Computed values

With r2SCAN+rVV10, we obtain for an inhibitor layer of (dimethylamino)trimethylsilane (bound by SiMe3(NMe2) + H* → SiC3H9* + C2H7N) on hydroxylated hexagonal La2O3(0001) (10.0 OH/nm²) (supercell area 1.20 nm², surface density 0.8 molecules per nm²) (remark: the slab has a lower form; this layer may not form) a mean Si-O bond length to the surface of 1.62 Å, an average Bader charge on each molecule's largest adsorbed fragment of 0.79 e and a Δμ_z of the cell relative to the uninhibited surface, with z along the outward normal and positive meaning positive end outward of -0.12 e Å.
With r2SCAN+rVV10, we obtain for a full inhibitor layer of chlorotrimethylsilane (bound by SiMe3Cl + H* → SiC3H9* + HCl) on a-Al2O3 with an OH site density of 7.2 sites/nm² (supercell area 1.11 nm², surface density 2.7 molecules per nm²) (remark: one patch of a glass that a learned potential made; the slab has a lower form) a mean Si-O bond length to the surface of 1.64 Å, an average Bader charge on each molecule's largest adsorbed fragment of 0.84 e and a Δμ_z of the cell relative to the uninhibited surface, with z along the outward normal and positive meaning positive end outward of 0.04 e Å.
With r2SCAN+rVV10, we obtain for an inhibitor layer of trimethoxy(phenyl)silane (bound by SiPh(OMe)3 + H* → SiC8H11O2* + CH4O) on a-HfO2 with an OH site density of 6.7 sites/nm² (supercell area 1.19 nm², surface density 0.8 molecules per nm²) (remark: one patch of a glass that a learned potential made; sensitive to the site) a mean Si-O bond length to the surface of 1.59 Å, a mean O-Hf bond length to the surface of 2.42 Å, an average Bader charge on each molecule's largest adsorbed fragment of 0.83 e and a Δμ_z of the cell relative to the uninhibited surface, with z along the outward normal and positive meaning positive end outward of 0.16 e Å.
With r2SCAN+rVV10, we obtain for a full inhibitor layer of (dimethylamino)trimethylsilane (bound by SiMe3(NMe2) + H* → SiC3H9* + C2H7N) on Cu2O(100) with 5.6×10¹⁴ cm⁻² bridging OH (copper native oxide model) (supercell area 1.43 nm², surface density 2.8 molecules per nm²) a mean Si-O bond length to the surface of 1.66 Å, an average Bader charge on each molecule's largest adsorbed fragment of 0.82 e and a Δμ_z of the cell relative to the uninhibited surface, with z along the outward normal and positive meaning positive end outward of 0.26 e Å.
With r2SCAN+rVV10, we obtain for an inhibitor layer of trimethoxy(propyl)silane (bound by Si(nPr)(OMe)3 → SiC5H13O2* + CH3O*) on amorphous MoO3, OH coverage 4.1 nm⁻² (native MoOx model) (supercell area 1.46 nm², surface density 0.7 molecules per nm²) (remark: one patch of a glass that a learned potential made; the reference surface relaxed to a lower form) a mean Si-O bond length to the surface of 1.67 Å, an average Bader charge on each molecule's largest adsorbed fragment of 0.91 e and a Δμ_z of the cell relative to the uninhibited surface, with z along the outward normal and positive meaning positive end outward of 0.40 e Å.
Calculations on an inhibitor layer of hexamethyldisilazane (bound by SiMe3(NHSiMe3) + H* → SiC3H9* + SiC3H11N) on a-SiO2 with an OH site density of 4.1 sites/nm² (supercell area 1.45 nm², surface density 0.7 molecules per nm²) with r2SCAN+rVV10 (remark: one patch of a glass that a learned potential made; the slab has a lower form) yield a mean Si-O bond length to the surface of 1.65 Å, an average Bader charge on each molecule's largest adsorbed fragment of 0.88 e and a Δμ_z of the cell relative to the uninhibited surface, with z along the outward normal and positive meaning positive end outward of 0.07 e Å.
Calculations on an inhibitor layer of bis(dimethylamino)dimethylsilane (bound by SiMe2(NMe2)2 + H* → SiC4H12N* + C2H7N) on hydroxylated (-111) surface of monoclinic ZrO2, with 4.5 bridging OH groups per nm² (supercell area 1.33 nm², surface density 0.8 molecules per nm²) with r2SCAN+rVV10 yield a mean Si-O bond length to the surface of 1.61 Å, a mean N-Zr bond length to the surface of 2.56 Å, an average Bader charge on each molecule's largest adsorbed fragment of 0.88 e and a Δμ_z of the cell relative to the uninhibited surface, with z along the outward normal and positive meaning positive end outward of 0.40 e Å.